First-principles data

Within ωB97M-V/SMD//B3LYP-D4, the aqueous cleavage of the Si-Si bond of SiH3-SiH3 (a cluster model of silicon) by OH⁻ with N(CH3)4⁺ (3 extra explicit H2O, [preassociated etchant] = 1 M, associative mechanism) (remark: this method missed its lab check) is found to have an electronic energy ΔE of the prereaction complex referenced to the free reactants of -18.1 kJ/mol, an electronic energy of the first transition state (Si-O bond formation) relative to the separated reactants of -23.3 kJ/mol, a ΔE_el (separated reactants → INT1 adduct) of -31.2 kJ/mol, an electronic energy of TS2 (Si–Si bond cleavage) relative to separated reactants of -20.8 kJ/mol, an electronic energy of the second intermediate (bond cleaved, new group on the central atom) relative to the separated reactants of -29.5 kJ/mol and an electronic energy of TS3 (H transfer) relative to the separated reactants of -22.2 kJ/mol. Within ωB97M-V/SMD//B3LYP-D4, the aqueous cleavage of the Si-Si bond of SiH-Si at a corner of a ten-atom cage cut from silicon and capped with H, as on a (111) face (a cluster model of silicon) by F⁻ (associative pathway, 3 additional explicit waters, etchant concentration 1 mol/L) (remark: this method missed its lab check) is found to have an electronic energy ΔE of the prereaction complex referenced to the free reactants of -26.4 kJ/mol, an electronic energy of the first transition state (Si-F bond formation) relative to the separated reactants of 9.9 kJ/mol, a ΔE_el (separated reactants → INT1 adduct) of -11.6 kJ/mol, an electronic energy of the second intermediate (bond cleaved, new group on the central atom) relative to the separated reactants of 25.2 kJ/mol, an electronic energy of the third intermediate relative to the separated reactants (with the bond broken and a new group on the center) of 28.0 kJ/mol and an electronic energy change from the separated reactants to the fourth transition state (transfer of hydrogen) of 48.2 kJ/mol. NH4⁺-assisted cleavage by F⁻ of the Si–O bond in a Si(OH)F2-OSiH3 cluster representing SiO2 in water (3 extra explicit H2O, [preassociated etchant] = 1 M, associative mechanism) was studied in ωB97M-V/SMD//B3LYP-D4 (remark: this method missed its lab check), where its electronic energy ΔE of the prereaction complex referenced to the free reactants equals -49.8 kJ/mol, its electronic energy of the first transition state (Si-F bond formation) relative to the separated reactants equals -53.8 kJ/mol, its ΔE_el (separated reactants → INT1 adduct) equals -86.7 kJ/mol, its ΔE_el(TS2, Si–O formation) vs. separated reactants equals -51.6 kJ/mol, its electronic energy ΔE of intermediate 2 (adduct) referenced to the free reactants equals -73.3 kJ/mol and its electronic energy of the third transition state (3 hydrogen transfers) with respect to the isolated reactants equals -23.8 kJ/mol. Within ωB97M-V/SMD//B3LYP-D4, hydrolytic Si–N scission by liquid H2O in a Si(NH2)2F-NHSiH3 cluster representing silicon nitride (3 additional explicit water molecules, pure water, associative mechanism) (remark: this method missed its lab check) is found to have an electronic energy ΔE of the prereaction complex referenced to the free reactants of -35.1 kJ/mol, an electronic energy of the first transition state (Si-O bond formation) relative to the separated reactants of -17.9 kJ/mol, a ΔE_el (separated reactants → INT1 adduct) of -24.8 kJ/mol, an electronic energy of TS2 (3 H transfers) relative to the separated reactants of 4.3 kJ/mol, an electronic energy ΔE of intermediate 2 (adduct) referenced to the free reactants of -91.8 kJ/mol and an electronic energy of TS3 (H transfer) relative to the separated reactants of -24.0 kJ/mol. Within ωB97M-V/SMD//B3LYP-D4, the aqueous cleavage of the Si-O bond of Si(OSi(OH)3)2F-OSi(OH)3 (a cluster model of SiO2) by acid hydrolysis with H3O⁺ (associative pathway, 3 additional explicit waters, etchant concentration 1 mol/L) (remark: this method missed its lab check; probably too high, as the hydronium must stay beside the bond) is found to have an electronic energy ΔE of the prereaction complex referenced to the free reactants of -50.5 kJ/mol, an electronic energy of the first transition state (Si-O bond formation) relative to the separated reactants of 0.8 kJ/mol, a ΔE_el (separated reactants → INT1 adduct) of -0.7 kJ/mol, a TS2 electronic energy (H transfer, vs. free reactants) of 15.3 kJ/mol, an electronic energy ΔE of intermediate 2 (adduct) referenced to the free reactants of 17.1 kJ/mol and a relative electronic energy of TS3 (Si–O scission with H transfer, separated reactants = 0) of 19.1 kJ/mol. Within ωB97M-V/SMD//B3LYP-D4, hydrolytic Si–N scission by liquid H2O in a Si(NH2)(OH)2-N(SiH3)2 cluster representing silicon nitride (3 additional explicit water molecules, pure water, associative mechanism) (remark: this method missed its lab check) is found to have an electronic energy ΔE of the prereaction complex referenced to the free reactants of -38.6 kJ/mol, an E_el(TS1) − E_el(separated reactants) for Si–O bond formation with 2 H transfers of 17.6 kJ/mol, a ΔE_el (separated reactants → INT1 adduct) of -58.9 kJ/mol, a TS2 electronic energy (H transfer, vs. free reactants) of -0.1 kJ/mol, an electronic energy ΔE of intermediate 2 (adduct) referenced to the free reactants of -2.0 kJ/mol and a relative electronic energy of TS3 (Si–N scission with H transfer, separated reactants = 0) of 3.2 kJ/mol. Within ωB97M-V/SMD//B3LYP-D4, Ga-N bond breaking by HF(aq) in GaN modeled as a GaCl2(H2O)-NH2 cluster (plus 3 explicit H2O, etchant conc. 1 M, route beginning with attachment of the incoming group to the metal) (remark: this method missed its lab check; includes the metal's uptake of water; the metal may hold too few waters) is found to have an electronic energy ΔE of the prereaction complex referenced to the free reactants of -36.6 kJ/mol, a relative electronic energy of TS1 (Ga–F formation and H transfer, separated reactants set to zero) of -22.9 kJ/mol, an electronic energy of the intermediate (bond intact, new non-water ligand on the metal) relative to separated reactants of -52.9 kJ/mol, an electronic energy ΔE_el of the second TS (H transfer with rupture of the Ga–N bond) referenced to the infinitely separated reactants of -5.4 kJ/mol and an electronic energy of the product complex relative to the isolated reactants of -67.9 kJ/mol. Within ωB97M-V/SMD//B3LYP-D4, the reaction GeH2(OH)-GeH3 + HF2⁻ (Ge-Ge cleavage, aqueous, Ge cluster model) (3 extra explicit H2O, [etchant] = 1 M, direct route, no adduct) (remark: this method missed its lab check) is found to have an electronic energy ΔE of the prereaction complex referenced to the free reactants of -31.2 kJ/mol, an intermediate's electronic energy (after bond scission and attachment of a new group to the center) referenced to the reactants at infinite separation of 61.0 kJ/mol, a TS2 electronic energy (H transfer, vs. free reactants) of 68.8 kJ/mol and an electronic energy of the product complex relative to the isolated reactants of -56.4 kJ/mol. the aqueous cleavage of the Si-H bond of Si(SiH3)3-H (a cluster model of silicon) by two HF (1 M pre-complexed etchant, +3 explicit H2O, direct reaction, no adduct formed) was studied in ωB97M-V/SMD//B3LYP-D4 (remark: this method missed its lab check), where its electronic energy ΔE of the prereaction complex referenced to the free reactants equals -21.8 kJ/mol, its electronic energy of the transition state relative to the separated reactants (Si-F forms, Si-H breaks and 5 H transfers) equals 50.8 kJ/mol and its electronic energy of the product complex relative to the isolated reactants equals -52.0 kJ/mol. the reaction of Si(GeH3)(OH)2–GeH3 (model compound for SiGe) with HF and the H3O⁺ ion that cleaves the Si–Ge linkage in water (3 extra explicit H2O, [preassociated etchant] = 1 M, associative mechanism) was studied in ωB97M-V/SMD//B3LYP-D4 (remark: this method missed its lab check), where its electronic energy ΔE of the prereaction complex referenced to the free reactants equals -44.8 kJ/mol, its relative electronic energy of TS1 (Si–F formation and H transfer, separated reactants set to zero) equals -5.4 kJ/mol, its ΔE_el (separated reactants → INT1 adduct) equals -21.9 kJ/mol, its electronic energy change from the isolated reactants to transition state 2 (Si-Ge bond dissociation) equals -5.5 kJ/mol, its electronic energy of the second intermediate (bond cleaved, new group on the central atom) relative to the separated reactants equals -12.1 kJ/mol and its electronic energy of the third transition state (2 hydrogen transfers) with respect to the isolated reactants equals -6.5 kJ/mol. Within ωB97M-V/SMD//B3LYP-D4, the aqueous cleavage of the Si-O bond of Si(OCH3)2(CH2OC(O)(C(CH3)(=CH2)))-OCH3 by OH⁻ (associative pathway, 3 additional explicit waters, etchant concentration 1 mol/L) (remark: this method missed its lab check) is found to have an electronic energy ΔE of the prereaction complex referenced to the free reactants of -38.0 kJ/mol, an electronic energy of the first transition state (Si-O bond formation) relative to the separated reactants of -14.9 kJ/mol, an electronic energy of the adduct intermediate relative to the separated reactants of -77.8 kJ/mol, an electronic energy of the second transition state (Si–O bond breaking with 2 hydrogen transfers) with respect to the isolated reactants of -33.6 kJ/mol and an electronic energy of the product complex relative to the isolated reactants of -99.4 kJ/mol. Within ωB97M-V/SMD//B3LYP-D4, the aqueous cleavage of the Si-Si bond of Si(SiH3)F2-SiH3 (a cluster model of silicon) by HF (no further explicit waters, etchant at 1 mol/L, direct path with no adduct) (remark: this method missed its lab check) is found to have an electronic energy ΔE of the prereaction complex referenced to the free reactants of -9.8 kJ/mol, an electronic energy of the transition state relative to the separated reactants (Si-F forms, Si-Si breaks and H transfer) of 135.2 kJ/mol and an electronic energy of the product complex relative to the isolated reactants of -161.7 kJ/mol. the aqueous oxidation of the Ge-Ge bond of GeH3-GeH3 (a cluster model of germanium) by HO2⁻ (microsolvated by 3 additional waters, 1 mol/L etchant, concerted oxidation) was studied in ωB97M-V/SMD//B3LYP-D4 (remark: this method missed its lab check), where its electronic energy ΔE of the prereaction complex referenced to the free reactants equals -22.2 kJ/mol and its electronic energy of the product complex relative to the isolated reactants equals -373.6 kJ/mol. Within ωB97M-V/SMD//B3LYP-D4, the wet-etch step in which H3PO4 in water breaks the Ge-Cl bond of Ge(OH)3-Cl (associative pathway, 3 additional explicit waters, etchant concentration 1 mol/L) (remark: this method missed its lab check) is found to have an electronic energy ΔE of the prereaction complex referenced to the free reactants of -55.5 kJ/mol, an electronic energy of the first transition state (Ge-O bond formation) relative to the separated reactants of -42.2 kJ/mol, a ΔE_el (separated reactants → INT1 adduct) of -59.9 kJ/mol, a TS2 electronic energy (H transfer, vs. free reactants) of -44.3 kJ/mol, an electronic energy ΔE of intermediate 2 (adduct) referenced to the free reactants of -57.3 kJ/mol and a relative electronic energy of TS3 (Ge–Cl scission with H transfer, separated reactants = 0) of -35.1 kJ/mol. Within ωB97M-V/SMD//B3LYP-D4, the splitting of the silicon model compound SiH2(SiH3)-SiH3 at the Si-Si bond by the F⁻ anion in water (no further explicit waters, etchant at 1 mol/L) (remark: this method missed its lab check; with so few waters the separated reactants lie too high, so the etchant seems too reactive) is found to have an electronic energy ΔE of the prereaction complex referenced to the free reactants of -2.4 kJ/mol and an electronic energy of the product complex relative to the isolated reactants of -7.2 kJ/mol. the aqueous cleavage of the Si-N bond of Si(OPO(OH)2)(OH)2-NHSiH3 (a cluster model of nitride in phosphoric acid) by H3PO4 (3 further explicit waters, etchant at 1 mol/L, associative path) was studied in ωB97M-V/SMD//B3LYP-D4 (remark: this method missed its lab check), where its electronic energy ΔE of the prereaction complex referenced to the free reactants equals -73.1 kJ/mol, its E_el(TS1) − E_el(separated reactants) for Si–O bond formation with 2 H transfers equals -69.3 kJ/mol, its electronic energy of the adduct intermediate relative to the separated reactants equals -113.3 kJ/mol, its electronic energy change from the isolated reactants to transition state 2 (Si-N bond dissociation) equals -77.3 kJ/mol and its electronic energy of the product complex relative to the isolated reactants equals -145.0 kJ/mol. Within ωB97M-V/SMD//B3LYP-D4, the aqueous cleavage of the V-O bond of VO(OH)2-OVO(OH)2 (a cluster model of V2O5) by HF (3 further explicit waters, etchant at 1 mol/L, a path on which the metal first binds the new group) (remark: this method missed its lab check; includes the metal's uptake of water; the metal may hold too few waters; forms with a further bridge, which can be much lower, were left out) is found to have an electronic energy ΔE of the prereaction complex referenced to the free reactants of -33.2 kJ/mol, an electronic energy of the first transition state (V-F bond formation) relative to the separated reactants of -25.6 kJ/mol, an electronic energy of the intermediate (bond intact, new non-water ligand on the metal) relative to separated reactants of -69.0 kJ/mol, an electronic energy change from the isolated reactants to transition state 2 (V-O bond dissociation) of -24.1 kJ/mol and an electronic energy of the product complex relative to the isolated reactants of -41.6 kJ/mol. Within ωB97M-V/SMD//B3LYP-D4, Ga-As bond breaking by H3PO4(aq) in GaAs modeled as a Ga(OH)2(H2O)-AsH2 cluster (plus 2 explicit H2O, etchant conc. 1 M, route beginning with attachment of the incoming group to the metal) (remark: this method missed its lab check; includes the metal's uptake of water; the metal may hold too few waters) is found to have an electronic energy ΔE of the prereaction complex referenced to the free reactants of -91.8 kJ/mol, an electronic energy of the first transition state (Ga-O bond formation) relative to the separated reactants of -65.8 kJ/mol, an electronic energy of the first intermediate (bond intact, new non-water ligand on the metal) relative to the separated reactants of -108.2 kJ/mol, an electronic energy of TS2 (2 H transfers) relative to the separated reactants of -22.5 kJ/mol, an electronic energy of the second reaction intermediate referenced to the free reactants (before bond cleavage, metal bearing a new non-water ligand) of -72.9 kJ/mol and an electronic energy of TS3 (Ga-As bond cleavage) relative to the separated reactants of -71.9 kJ/mol. Within ωB97M-V/SMD//B3LYP-D4, Ge-Ge bond oxidation by HO2⁻ in water (Ge cluster model GeHF2-GeH3) (extra explicit H2O: 3, etchant: 1 mol/L, reaction type: multistep oxidation) (remark: this method missed its lab check) is found to have an electronic energy ΔE of the prereaction complex referenced to the free reactants of -27.3 kJ/mol, an electronic energy of the adduct intermediate relative to the separated reactants of -94.3 kJ/mol and an electronic energy of the product complex relative to the isolated reactants of -494.5 kJ/mol. the reaction of F⁻ with the SiGe oxide cluster model SiF3-OGe(OH)3 that breaks the Si–O bond in aqueous solution (associative pathway, 3 additional explicit waters, etchant concentration 1 mol/L) was studied in ωB97M-V/SMD//B3LYP-D4 (remark: this method missed its lab check), where its electronic energy ΔE of the prereaction complex referenced to the free reactants equals -64.3 kJ/mol, its ΔE_el (separated reactants → INT1 adduct) equals -124.8 kJ/mol, its ΔE_el(TS2, Si–O formation) vs. separated reactants equals -104.8 kJ/mol, its electronic energy ΔE of intermediate 2 (adduct) referenced to the free reactants equals -122.9 kJ/mol, its electronic energy of the third transition state (3 hydrogen transfers) with respect to the isolated reactants equals -86.9 kJ/mol and its relative electronic energy of intermediate 3 (adduct, separated reactants as zero) equals -105.8 kJ/mol. Within ωB97M-V/SMD//B3LYP-D4, the aqueous cleavage of the In-O bond of [In(OH)3-OSi(OH)3]⁻ (a cluster model of a silicate of In) by water (hydrolysis pathway, in pure water, 3 extra water molecules treated explicitly) (remark: this method missed its lab check; includes the metal's uptake of water; the metal may hold too few waters; forms with a further bridge, which can be much lower, were left out) is found to have an electronic energy ΔE of the prereaction complex referenced to the free reactants of -73.2 kJ/mol, a transition-state electronic energy for In–O bond cleavage relative to separated reactants of -43.1 kJ/mol and an electronic energy of the product complex relative to the isolated reactants of -51.2 kJ/mol. Within ωB97M-V/SMD//B3LYP-D4, the aqueous cleavage of the Ge-Ge bond of GeF3-GeH3 (a cluster model of germanium) by HF2⁻ (3 further explicit waters, etchant at 1 mol/L, associative path) (remark: this method missed its lab check) is found to have an electronic energy ΔE of the prereaction complex referenced to the free reactants of -22.2 kJ/mol, a ΔE_el (separated reactants → INT1 adduct) of -64.5 kJ/mol, an electronic energy of the second transition state relative to the separated reactants (Ge-F forms and H transfer) of -52.1 kJ/mol, an electronic energy ΔE of intermediate 2 (adduct) referenced to the free reactants of -63.2 kJ/mol, an electronic energy of the third transition state relative to the separated reactants (Ge-Ge breaks) of 65.3 kJ/mol and an electronic energy of the third intermediate relative to the separated reactants (with the bond broken and a new group on the center) of 60.5 kJ/mol. Within ωB97M-V/SMD//B3LYP-D4, the aqueous cleavage of the Si-N bond of Si(NH2)F2-NH2 (a cluster model of silicon nitride) by water (helped by H3PO4) (3 further explicit waters, etchant at 1 mol/L, associative path) (remark: this method missed its lab check) is found to have an electronic energy ΔE of the prereaction complex referenced to the free reactants of -35.7 kJ/mol, a relative electronic energy of TS1 (Si–O formation and H transfer, separated reactants set to zero) of -15.8 kJ/mol, a ΔE_el (separated reactants → INT1 adduct) of -96.3 kJ/mol, a TS2 electronic energy (H transfer, vs. free reactants) of -75.8 kJ/mol, an electronic energy ΔE of intermediate 2 (adduct) referenced to the free reactants of -133.2 kJ/mol and a TS3 electronic energy referenced to the free reactants (Si-O bond-forming step) of -118.7 kJ/mol. Within ωB97M-V/SMD//B3LYP-D4, the aqueous cleavage of the P-O bond of PO(OH)2-OPO(OH)2 (a cluster model of phosphosilicate glass) by HF with H3O⁺ (3 extra explicit H2O, [preassociated etchant] = 1 M, associative mechanism) (remark: this method missed its lab check) is found to have an electronic energy ΔE of the prereaction complex referenced to the free reactants of -89.5 kJ/mol, an E_el(TS1) − E_el(separated reactants) for P–F bond formation with 3 H transfers of -8.4 kJ/mol, a ΔE_el (separated reactants → INT1 adduct) of -33.9 kJ/mol, a TS2 electronic energy (H transfer, vs. free reactants) of -37.1 kJ/mol, an electronic energy ΔE of intermediate 2 (adduct) referenced to the free reactants of -65.3 kJ/mol and a relative electronic energy of TS3 (P–O scission with H transfer, separated reactants = 0) of -50.8 kJ/mol.